Simulation summary

| Crystal | Case | Theory | Lattice thermal cond. κ_latt ∥ c (T = 500 K, HSE06, Boltzmann eq.) [W m⁻¹ K⁻¹] |
|---|---|---|---|
| wurtzite aluminium nitride | temperature: 500 | HSE06 hybrid DFT | 149.93 |